| crystal | symmetry | functional | reflectance at 450 nm [%] | reflectance at 550 nm [%] | reflectance at 633 nm [%] | reflectance at 650 nm [%] |
|---|---|---|---|---|---|---|
| CeIrGe | Pnma | r²SCAN | 47 | 53 | 53 | 53 |
| V6FeRh | Cmmm | r²SCAN | 55 | 62 | 66 | 67 |
| Hf2ZrSn | P4/mmm | r²SCAN | 50 | 46 | 58 | 61 |
| V3Mo7 | C2/m | r²SCAN | 57 | 60 | 60 | 60 |
| Ca2Pd5Sn | I4mm | r²SCAN | 49 | 51 | 59 | 60 |
| Y6GeTe5 | C2/m | r²SCAN+rVV10 | 26 | 25 | 21 | 19 |
| Mn3Co | Immm | r²SCAN | 54 | 55 | 52 | 51 |
| CaAg4In6 | I-42m | r²SCAN | 72 | 72 | 74 | 75 |